1. (1 0 0)-oriented orthorhombic ordered Si1.5Ge0.5C surface (#31), 7.8-Å-thick slab: PET-MAD-S 1.6 (machine-learned potential) surface formation energy 1.58 J/m2
2. (1 0 0)-oriented tetragonal HfNb2N surface (#129), 4.9-Å-thick slab: hybrid DFT (HSE06) electron work function 3.41 eV
3. (1 1 0)-oriented cubic ThNiPb surface (#216), 13.9-Å-thick slab: DFT (PBEsol) surface formation energy 1.42 J/m2
4. orthorhombic Gd2S3 (gadolinium(III) sulfide) (#62), (0 0 1)-oriented surface, 22.6-Å-thick slab: hybrid DFT (HSE06) total magnetic moment per atom 2.80 μB/atom
5. (10-11)-oriented trigonal CoAs2O6 surface (#162), 9.1-Å-thick slab: hybrid DFT (HSE06) (remark: not the ground state) conduction band minimum below the vacuum level 4.64 eV
6. monoclinic CoSbO4 (#15): DFT (r2SCAN) (remark: doubtful) average electron effective mass 1.17 m₀
7. RuFeAl2 (Fm-3m), Pb substituting for Al, 1 in 16: SevenNet-l3i5 (machine-learned potential) ΔE_sub 2.96 eV
8. (1 1 0)-oriented tetragonal Fe2PtPdNi2 surface (#123), 11.1-Å-thick slab: HISS (remark: doubtful: the cells may be in different spin or electronic states, so their differences needn't come from the stated change) total magnetic moment per atom 1.48 μB/atom